DFT results

Formula  System  Theory  Si-O Wiberg bond order (bond to the leaving group)  Intrinsic atomic orbital charge on the central Si [e]  Intrinsic atomic orbital charge on the leaving O [e]
the intermediate in the aqueous cleavage of the Si-O bond of Si(OSiH3)(CH3)2-OSiH3 (a cluster model of a low-k organosilicate) by OH⁻  3 further explicit waters, etchant at 1 mol/L, associative path; at this point: adduct  ωB97M-V/SMD//B3LYP-D4  0.48  1.63  -1.02